First-principles data

[PBEsol] orthorhombic In3GaAl3As7 (Imm2), neutral arsenic vacancy (V_As) (site 2 of 7), 28-atom host supercell: calculated ε(lowest unoccupied) − ε(highest occupied) = 0.000 eV, calculated largest gap near EF = 0.203 eV
[PBEsol] tetragonal Cu2CdO4 (I4_1/a), selenium atom occupying an oxygen lattice site (Se_O), 6.25% Se-doped: calculated ε(lowest unoccupied) − ε(highest occupied) = 0.122 eV
[PBEsol] cubic FeSeS (P2_13): calculated ε(lowest unoccupied) − ε(highest occupied) = 0.084 eV, calculated largest gap near EF = 0.346 eV
[LDA] monoclinic In3Ga4AlSb8 (Cm), neutral gallium vacancy (V_Ga) (site 1 of 4), 48-atom host supercell (remark: doubtful: the moment doesn't fit the electron count, so bands are partly filled on this k-mesh): calculated ε(lowest unoccupied) − ε(highest occupied) = 0.000 eV
[LDA] Si2GeSn (Fmm2), Co substituting for Si, 1 in 16: calculated ε(lowest unoccupied) − ε(highest occupied) = 0.000 eV
[DD-r2SCANH] orthorhombic CaZrO3, potassium atom occupying a zirconium lattice site (K_Zr), 1-in-8 replacement: calculated ε(lowest unoccupied) − ε(highest occupied) = 3.484 eV, total spin moment per cell = 3 Bohr magnetons, maximum local spin moment = 0.765 Bohr magnetons
[HISS] monoclinic In3AlNP3 (Cm): calculated ε(lowest unoccupied) − ε(highest occupied) = 0.120 eV
[HSE06] fergusonite GdNbO4, rhenium atom occupying a niobium lattice site (Re_Nb), 1-in-4 replacement: calculated ε(lowest unoccupied) − ε(highest occupied) = 2.272 eV, total spin moment per cell = 30 Bohr magnetons, maximum local spin moment = 6.952 Bohr magnetons
[HSE06] Mo8Cr4S8AsSe15 (P3m1) (remark: doubtful: the moment doesn't fit the electron count, so bands are partly filled on this k-mesh): calculated ε(lowest unoccupied) − ε(highest occupied) = 0.000 eV, maximum local spin moment = 2.682 Bohr magnetons
[HSE06] BaW2O6 (C2/m), Nb substituting for W, 1 in 8: calculated ε(lowest unoccupied) − ε(highest occupied) = 0.000 eV
[PBEsol] Cs2V5O13 (I4mm), S substituting for O (site 4 of 4), 1 in 26: calculated ε(lowest unoccupied) − ε(highest occupied) = 0.000 eV
[PBEsol] tetragonal Cu6MnWSe8 (P-4m2): calculated ε(lowest unoccupied) − ε(highest occupied) = 0.000 eV